| crystal | space group | system | theory | remark | conduction band minimum below the vacuum level [eV] | experiment |
|---|---|---|---|---|---|---|
| monoclinic NaOH | P2_1/m, No. 11 | (0 1 0) slab, film 15.2 angstroms in thickness | HSE06@PBE | - | 1.3 | - |
| rutile GeO2 | P42/mnm | (110) surface, 6.3 Å film | revPBE+D3 | - | 6.1 | - |
| tetragonal BaO2 | I4/mmm, No. 139 | (0 0 1) slab, film 10.1 angstroms in thickness | optB86b-vdW | - | 2.1 | - |
| KAlF4 | - | slab cut parallel to the (100) plane, thickness ≈ 7 Å, indices referred to the ordered cell, H substituted for the outermost F | r²SCAN | - | 1.0 | - |
| GaS | R-3m, No. 166 | 2D sheet, number of layers: 2 | PBE+D3(BJ) | - | 4.0 | - |
| 3R-MoSSe | - | 2D sheet, number of layers: 2 | PBE+D3(BJ) | doubtful | 3.6 | - |
| CdInAlO4 | R3m | (11-20) surface, 5.0 Å film | PBE+D3 | - | 4.6 | - |
| Li2ClBr | P4/mmm, No. 123 | (1 1 0) slab, film 21.4 angstroms in thickness | PBE+D3(BJ) | - | 1.3 | - |
| 3C-SiC | F-43m, No. 216 | (1 1 0) slab, 9.2-Å-thick slab passivated with hydrogen | GGA-PBE | - | 3.1 | - |
| Sn4SSe2Te | Pm, No. 6 | 2D sheet, number of layers: 2 | LDA | - | 4.0 | - |
| chalcopyrite AgGaSe2 | I-42d, No. 122 | (1 1 0) slab, film 6.3 angstroms in thickness | GGA-PBE | - | 4.3 | - |
| akimotoite (MgSiO3) | R-3 | (11-20) surface, 7.1 Å film | LDA | - | 3.4 | - |
| InTe | - | 2D sheet | HSEsol | - | 3.5 | - |
| rock-salt AgCl | - | (1 1 0) slab, film 3.8 angstroms in thickness | r2SCAN+rVV10 | - | 4.1 | AgCl (Fm-3m): electron affinity 3 eV |
| 6H-CdI2 | P-3m1 | sheet, 3 layers | HSE06+D3(BJ) | - | 3.7 | - |
| Bi2Sb2Se3Te3 | Cm | sheet, 2 layers | GGA-PBEsol | doubtful | 5.0 | - |
| Al2PSb | P3m1, No. 156 | (11-20) slab, film 8.2 angstroms in thickness | HSE06@PBE | - | 3.6 | - |
| PtZnO2 | P4/nmm | sheet, 2 layers | LDA | - | 5.3 | - |
| Pb2SSe | P4/mmm, No. 123 | (1 1 0) slab, film 12.0 angstroms in thickness | GGA-PBE | - | 3.2 | - |
| CdZnSe2 | Cm | (010) surface, 6.2 Å film | GGA-PBEsol | - | 3.9 | - |
| rock-salt LaSb | Fm-3m | (110) surface, 4.6 Å film | r²SCAN | - | 3.0 | - |
| GeSiO4 | Cmmm | (010) surface, 12.3 Å film | GGA-PBE | - | 5.4 | - |
| Mg2ZnO3 | Immm, No. 71 | (0 0 1) slab, film 13.6 angstroms in thickness | HSE | - | 2.4 | - |
| In3PAs2 | I-4m2, No. 119 | (1 0 0) slab, film 8.5 angstroms in thickness | HSE | - | 3.8 | - |
| HfZrO4 | I41/a | (110) surface, 5.3 Å film | HSE06@PBE | - | 1.5 | - |
| Li4NH | I41/a | (001) surface, 12.3 Å film | GGA-PBEsol | - | 1.4 | - |
| Sb2SeTe2 | R3m | sheet, 3 layers | LDA | doubtful | 4.4 | - |
| In2AlP2Sb | Imm2 | (010) surface, 8.5 Å film | GGA-PBE | - | 4.0 | - |
| zinc-blende GaN | F-43m | (110) surface, 11.1 Å film | optB86b-vdW | - | 4.4 | GaN (wurtzite, P63mc): electron affinity 4.1 eV (298 K) |
| In4GaSb5 | R3m, No. 160 | (11-20) slab, film 9.3 angstroms in thickness | GGA-PBE | - | 3.9 | - |
| TiO2-II | Pbcn | (010) surface, 8.4 Å film | SCAN | - | 4.5 | TiO2 (phase not stated): electron affinity 4.2 eV (approximate, solar cell photoanode) |
| w-BN | - | (11-20) slab, film 10.2 angstroms in thickness | GGA-PBE | - | 2.7 | BN (cubic, F-43m): electron affinity -0.3 eV |